{"compound": "adsorbate-free Cu (111) facet", "system": "surface Cu atom (bonded to 9 Cu, and to Si of the adsorbate; 0.1 Å above the adsorbate-free surface's top heavy atom; one of 2 alike) beside the adsorbed product of the step SiMe3(NMe2) → SiMe3* + NMe2*, coverage 1.14 per nm²", "method": "r²SCAN on r²SCAN+rVV10 geometries", "remark": "the product may have lower forms", "Bader charge on Cu in the ground state [e]": 0.00, "Bader charge on Cu in the core-hole state, including the charge of the hole [e]": 0.50, "initial-state ΔBE(Cu 2p3/2) range across like atoms (max − min) [eV]": 0.22}
{"compound": "hydroxylated α-Al2O3(0001), with 15.3 bridging OH per nm²", "system": "band of the O-H stretch of hydrogen-bonded OH bonded to two Al (the 3rd highest in wavenumber of 3 such; one mode per cell) at the reacting site after the step O-H* + MoF6 → O-MoF5* + HF, 1.4 nm² cell", "method": "rev-vdW-DF2", "remark": "the product may have lower forms", "mean length of the bonds involved in the stretch [angstrom]": 0.979}
{"compound": "amorphous In-Ga oxide (In:Ga = 3:1)", "system": "In atom (neighbours O at 2.09, 2.14, 2.14, 2.18, 2.19 and 2.47 Å; nearest metal In at 3.24 Å; 4.74 Å from the defect) at an O vacancy holding one H (charge 0; as H on metal; the missing O was bonded to 2 In and 1 Ga; nearest metals In at 2.0 Å, In at 2.1 Å, In at 3.4 Å, In at 3.5 Å and In at 3.7 Å)", "method": "HSE06 on r²SCAN geometries", "remark": "a learned potential made the glass; this form is never the stable one in HSE06", "spin-up minus spin-down s-electron count in the atomic PAW sphere [electrons]": 0.002, "α minus β p-electron population in the atom's PAW sphere [electrons]": 0.001, "on-site d spin population (PAW sphere) [electrons]": 0.001}
{"compound": "aqueous Al-N scission with HBr as the etching species (Al(OH)2(H2O)-NHAl(OH)2(H2O) cluster for AlN)", "system": "3 further explicit waters, etchant at 1 mol/L, its parts already together, an alternative to the lowest path found, a path on which the metal first binds the new group", "method": "ωB97M-V/SMD//B3LYP-D4", "remark": "this method missed its lab check; the metal has fewer neighbors than in many solids, so may react far more easily than its film; the metal may hold too few waters; ωB97M-V's barriers on metals are below measured ones; forms with a further bridge, which can be much lower, were left out", "ΔG‡(25 °C, largest rise from reactants or any earlier minimum) [kJ mol⁻¹]": 76.6}
{"compound": "amorphous multicomponent oxide with In, Ga and Zn cations in a mole ratio of 5:1:3", "system": "In atom (bonded to 5 O and 1 H; to 5 O without the defect; 2.27 Å from the defect) at interstitial H (charge -1; as H on metal; nearest metals In at 1.8 Å, Zn at 1.9 Å, In at 2.3 Å, Ga at 2.5 Å and Zn at 3.4 Å)", "method": "DFT-r2SCAN", "remark": "not checked against measurements; a learned potential made the glass; usually not the lowest form at this charge; without the cell's charged background, about 0.2 eV higher per unit of positive charge; with the core hole its sign may differ", "initial-state In 1s binding energy relative to the average for indium in the defect-free film [eV]": 0.16, "initial-state contribution to the In 1s binding energy shift, referenced to the same atom with no defect present [eV]": -0.02}
{"compound": "H-passivated Si(001)-(2×1) with nonrebonded SB step edges", "system": "reaction SiH4(g) + H* → SiH3* + H2(g) (exchange with a surface group; the molecule's Si atom gives one of its own H atoms to the leaving group, and takes the surface's) at a surface Si atom at a step's edge, 4.73 nm² cell", "method": "transition-state theory on ωB97M-V//r²SCAN+rVV10 with a CCSD(T) cluster correction", "remark": "not checked against measurements; a lower path may exist", "decadic logarithm of the rate per available site in 1/s, from the gas phase over the barrier, at 1 Torr and 400 °C": -11.8, "decadic logarithm of the rate per available site in 1/s, from the gas phase over the barrier, at 1 Torr and 600 °C": -7.7, "decadic logarithm of the rate per available site in 1/s, from the gas phase over the barrier, at 1 Torr and 800 °C": -5.1, "decadic logarithm of the rate per available site in 1/s, from the gas phase over the barrier, at 1 Torr and 1000 °C": -3.3, "log10 of the rate constant in s⁻¹ from the adsorbed state at 400 °C": -4.9}
{"compound": "oxygen vacancy in TiN(001)/m-HfO2(010)/TiN(001) stack with oxygen content raised by 3.7 atoms per nm²", "system": "2.0 Å from the electrode's outer plane at interface 1, at a site bonded to 2 Hf + 1 Ti, 9.4×10¹³ per cm²", "method": "DFT-HSE06", "remark": "one site in one model; only metastable here", "electrons donated by the defect to the electrode (Bader)": 0.99}
{"compound": "gaseous GaMe2(vinyl)", "system": "name: dimethyl(vinyl)gallium", "method": "B2GP-PLYP-D3(BJ)//ωB97X-D3(BJ)", "remark": "not checked against measurements", "IP_vert [eV]": 9.58, "IP_ad [eV]": 8.58}
{"compound": "reaction Mo(C6H6)2* → Mo(cyclo[CCHCHCHCHCH])(C6H6)* + H* on Mo(110) precovered with 11.4 O per nm²", "system": "1.75 nm² cell", "method": "r²SCAN+rVV10//rev-vdW-DF2", "remark": "the same calculation in rev-vdW-DF2 missed its lab check on clean surfaces' barriers; the layer rearranges into a higher form than its reference, and a lower one may exist; the layer has a lower arrangement that the search missed; the barrier may be too high, as the path starts above the reactants' lowest state", "transition-state energy relative to the separately adsorbed products [eV]": 2.88}
{"compound": "amorphous HfO2 with 6.7 OH per 100 Å² of surface", "system": "reaction O-H* + HfCl4 → O-HfCl3* + HCl at a full inhibitor layer of HCOOH (bound by HCOOH + OH* → CHO2* + H2O; 6.7 per nm²), less one molecule per cell,, 1.19 nm² cell", "method": "HSE06-D3(BJ)//r²SCAN+rVV10", "remark": "not checked against measurements; one patch of a glass that a learned potential made; other bonds change too", "ΔE_rxn (separated reactants → separated products) [eV]": -0.06}
{"compound": "amorphous multicomponent oxide with In, Ga and Zn cations in a mole ratio of 1:3:6", "system": "Zn atom (bonded to 4 O; 3.53 Å from the defect) at interstitial H (charge -1; as a hydroxyl; nearest metals Zn at 2.5 Å, Zn at 2.6 Å, In at 2.7 Å, Ga at 3.0 Å and Zn at 3.0 Å)", "method": "LAK on r²SCAN geometries", "remark": "such values missed their lab check; a learned potential made the glass; it may ionize in a larger cell; metals trap two of the electrons, and in HSE06 such forms are almost never as stable as charge +1; includes a lasting rearrangement of the glass", "C_Q (e²qQ/h) of ⁶⁷Zn [MHz]": 33.5}
{"compound": "amorphous multicomponent oxide with In, Ga and Zn cations in a mole ratio of 2:2:1", "system": "O atom (bonded to 2 In and 1 Zn; 3.38 Å from the defect) at interstitial H (charge -1; as H on metal; nearest metals Ga at 1.6 Å, In at 2.5 Å, Zn at 3.3 Å, Zn at 3.3 Å and In at 3.3 Å)", "method": "DFT-r2SCAN", "remark": "not checked against measurements; a learned potential made the glass; usually not the lowest form at this charge; without the cell's charged background, about 0.2 eV higher per unit of positive charge; with the core hole its sign may differ", "initial-state O 1s binding energy relative to the average for oxygen in the defect-free film [eV]": -0.59, "initial-state contribution to the O 1s binding energy shift, referenced to the same atom with no defect present [eV]": 0.07}
{"compound": "MoSi2", "system": "step running along the [1-10] direction on the (110) facet, C11b structure, unreconstructed, one layer high, from the vicinal (2 2 -1) surface with terraces 15.6 Å wide, second lowest-energy edge termination in PBEsol at midway chemical potentials, whose least coordinated atom is Si with 5 neighbours, stoichiometric", "method": "LDA on rescaled PBEsol geometries", "remark": "the same calculation in r2SCAN+rVV10 missed its lab check", "step formation energy E_step per unit cell along the step [meV]": 785, "step energy per unit length [meV/Å]": 174.6}
{"compound": "I in place of one Ru atom in the top plane of the stepped Ru(10-15) surface", "system": "I relaxes off the site", "method": "rev-vdW-DF2", "remark": "this method missed its lab check on pure metals", "I-for-Ru substitutional energy with μ(I) = E(HI, gas) − ½E(H2, gas) and μ(Ru) = E(solid Ru) per atom [eV]": -2.11, "energy of the impurity at this site relative to the same kind of site 3.9 Å deep (negative means more stable here) [eV]": -5.60}
{"compound": "elementary step SiF2CH3* → CH3* + SiF2* on the Ru/Si-terminated (110) surface of RuSi in the CsCl structure type", "method": "RPBE//rev-vdW-DF2", "remark": "not checked against measurements", "ΔE of reaction with adsorbates at infinite separation [eV]": 0.68}
{"compound": "N vacancy near the interface of SiO2 on Si3N4", "system": "3.1 Å into the amorphous Si3N4 from interface 1, at a site bonded to 3 Si", "method": "TASK", "remark": "one site in one model; a nearby site is lower; a lower state of another sort isn't counted; the same calculation in HSE06 missed its lab check", "disproportionation energy U_eff for 2 D^q → D^(q+1) + D^(q−1), q = -1 [eV]": 1.69}
{"compound": "the gas-phase dissociation Si(NSi2H6) → Si + NSi2H6", "method": "B2GP-PLYP-D3(BJ)//ωB97X-D3(BJ)", "remark": "not checked against measurements", "ΔE_diss(0 K) [eV]": 4.58}
{"compound": "(2×2) phase of fcc-site O on Ir(111) at 1/4 ML coverage", "system": "S atom (bonded to H and C, and to Ir of the surface) of intact adsorbed MeSH, coverage 0.98 per nm²", "method": "PBEsol ΔSCF on r²SCAN+rVV10 geometries", "remark": "its lab check passed, but had no case like this", "S 2p3/2 core-level binding energy (CLBE, Fermi-level reference, aligned to one measured peak) [eV]": 163.61}
{"compound": "free-standing (112)-oriented anatase TiO2 film (I41/amd, 4 cation layers thick)", "system": "bare", "method": "one-shot HSE06 on r²SCAN+rVV10 orbitals and geometries", "remark": "not checked against measurements; the k-mesh can miss a band edge", "VBM depth below the mean vacuum level of the two faces [eV]": 8.92}
{"compound": "α-cristobalite SiO2 (101) with silanol number α_OH = 4.9 nm⁻² (single silanols)", "system": "C atom (in C3H10N, which has no bond to the surface; bonded to 2 H, N and C) of reacted HNEtMe (turned into C3H10N (with H from the slab, with no bond to the surface)), coverage 0.61 per nm²", "method": "r²SCAN on r²SCAN+rVV10 geometries", "remark": "other products may be lower", "Bader charge on C in the ground state [e]": 0.30, "Bader charge on C in the core-hole state, including the charge of the hole [e]": -0.77, "adsorbate Bader electron gain in the core-hole state (overstates charge transfer)": 0.08}
{"compound": "a 6-atom Ta cluster on bare GaN(10-10)", "system": "lowest flat-lying form", "method": "r²SCAN+rVV10", "remark": "the flat form isn't level", "d_min(Ta-Ta) in the cluster [angstrom]": 2.40, "distance to the nearest surface N atom [angstrom]": 1.89, "net atomic charge summed over the cluster, Bader method [e]": 2.73, "Hirshfeld-partitioned net spin moment on the supported cluster [μB]": 1.8, "cluster adhesion energy referenced to the unrelaxed gas-phase cluster in its supported shape (positive means bound) [eV]": 16.97}
{"compound": "aqueous [Fe(C7H6N2)(OH)(H2O)4]²⁺ ion", "system": "octahedral, sextet, ligand bound by 1 ring N, protonated at ring N; ligand, in any protonation state: benzimidazole", "method": "ωB97M-V/SMD//B3LYP-D4 with no outer waters", "Wiberg bond index (WBI) for Fe–N(ligand ring)": 0.30, "Fe–hydroxido Wiberg BO": 0.70, "smallest Wiberg bond order among the Fe–OH2 bonds": 0.17, "largest Wiberg index between iron and any aqua ligand": 0.21}
{"compound": "gas-phase dissociation HNEt2 → NHEt + C2H5", "system": "parent molecule: diethylamine", "method": "PBE0-D3(BJ)//ωB97X-D3(BJ)", "remark": "not checked against measurements", "ΔE_diss(0 K) [eV]": 3.31}
{"compound": "gaseous [LiH]2", "system": "name: lithium hydride dimer", "method": "binary-encounter-Bethe (BEB) theory on Hartree-Fock orbitals with an ωB97M-V threshold", "remark": "not checked against measurements", "total electron-impact ionization cross section at 10 eV [Å²]": 0.579, "total electron-impact ionization cross section at 12 eV [Å²]": 1.60, "total electron-impact ionization cross section at 15 eV [Å²]": 2.90, "total electron-impact ionization cross section at 20 eV [Å²]": 4.27, "total electron-impact ionization cross section at 30 eV [Å²]": 5.38, "total electron-impact ionization cross section at 50 eV [Å²]": 5.54}
{"compound": "CaAg", "space_group": "#63", "method": "DFT-HSE06", "remark": "not checked against measurements", "total Fermi surface area, summed over both spins [Å⁻²]": 22.4, "v_F (Fermi-surface average) [×10⁵ m/s]": 8.52, "density of states at the Fermi level [states/(eV atom)]": 0.514}
{"compound": "CoSi2", "space_group": "Fm-3m", "system": "free-standing 1.01 nm diameter [110] nanowire, 24 atoms per repeat, as Co8Si16", "method": "RPBE on rescaled r²SCAN geometries", "remark": "not checked against measurements; run without spin, though it may be magnetic", "energy per atom relative to the bulk crystal at 0 K [eV per atom]": 0.506, "(E − E_bulk)/A at 0 K (A the nominal surface area) [J/m^2]": 1.59}
{"compound": "self-trapped hole center in the peroxide configuration (q = +2) in a-InGaZnO4 (quench rate 3 K ps⁻¹)", "system": "on atoms within a few Å of an O site at the top of the valence band, originally bonded to Ga at 1.82 Å, Zn at 1.98 Å, Zn at 2.02 Å, Zn at 2.11 Å", "method": "DD-PBE0", "remark": "a learned potential made the glass; not checked against measurements, and a related check on crystals missed; one site in one model", "(0/2+) level's depth below the conduction band minimum [eV]": 2.06, "(0/2+) level relative to the valence band maximum [eV]": 1.45}
{"compound": "solid Al(C14H22N5)(Me)2 (C14H22N5 has SMILES Cc1cc(C)n(CC[N-]CCn2nc(C)cc2C)n1)", "system": "molecular crystal, space group P21/c, 4 formula units per primitive cell", "method": "PBE0-D4//rev-vdW-DF2", "remark": "the same calculation in rev-vdW-DF2 missed its lab check on differences between like compounds", "static-lattice sublimation energy [kJ mol⁻¹]": 128.7, "Δ_subH at 298 K (approximated by static Δ_subE − 2RT) [kJ mol⁻¹]": 123.7, "ΔE_disp (D4 part of the static sublimation energy) [kJ mol⁻¹]": 121.9}
{"compound": "gas-phase reaction Nb(NtBu)(NEt2)3 + SiH4 → Nb(NtBu)H(NEt2)2 + SiH3(NEt2)", "method": "ωB97M-V", "remark": "not checked against measurements; a lower saddle may have been missed", "one-step barrier height in enthalpy at 298 K with respect to the free reactants [kJ mol⁻¹]": 49.0, "Δ‡G (one step, 298 K, 1 bar, from separated reactants) [kJ mol⁻¹]": 103, "Δ‡G (one step, 500 K, 1 bar, from separated reactants) [kJ mol⁻¹]": 139, "Δ‡G (one step, 700 K, 1 bar, from separated reactants) [kJ mol⁻¹]": 174, "entropy of activation at 298 K and 1 bar (elementary step, from separated reactants) [J/(mol K)]": -182}
{"compound": "regular Si-O bond near the interface of orthorhombic Hf0.5Zr0.5O2(100) on amorphous SiO2", "system": "0.6 Å into the amorphous SiO2 from interface 1, total charge 0, reaction: among the atoms of Si-O + HF, a step that breaks Hf-O, Hf-O, Si-O, Si-F and O-H and forms Hf-O, Hf-O, Si-F, Si-O and O-H", "method": "DFT-r2SCAN", "remark": "one path at one site in one model; a more direct path may be much lower; may include a change elsewhere in the stack; more than one step, with one saddle converged; not checked against measurements", "relative energy of the transition state (zero: separated neutral site and HF gas molecule) [eV]": 1.04}
{"compound": "alpha-AlF3", "space_group": "#167", "system": "yttrium-on-aluminum substitution", "method": "DD-RSH-CAM", "Y–F nearest-neighbour bond length for charge +1 [angstrom]": 2.07, "magnitude of the Y displacement from its lattice site for defect charge +1 [angstrom]": 0.11, "Y–F nearest-neighbour bond length for charge 0 [angstrom]": 2.08, "magnitude of the Y displacement from its lattice site for defect charge 0 [angstrom]": 0.01}
{"compound": "Mo(NH2)I3 adsorbed on Mo/N-terminated β-Mo2N(001)", "method": "RPBE//rev-vdW-DF2", "remark": "the same calculation in rev-vdW-DF2 missed its lab check; the program warned about an electronic state; close to its periodic image, so may depend on the cell's size; some starts fell apart, so it may be short-lived", "formation energy w.r.t. Mo(s) + HI(g) + NH3(g) + H2(g) [eV]": -4.24}